Cd4SSe3 [Cm], Bi substituting for Se (site 1 of 3), 1 in 12; GGA-PBEsol (remark: doubtful: the moment doesn't fit the electron count, so bands are partly filled on this k-mesh); total spin magnetic moment of the cell 0.630 μ_B; maximum spin magnetic moment on a single atom 0.131 μ_B
MoW3Si8 [Pmmm]; GGA-PBE; a-axis lattice constant 3.224 Å; lattice parameter b 6.454 Å; lattice constant c 7.863 Å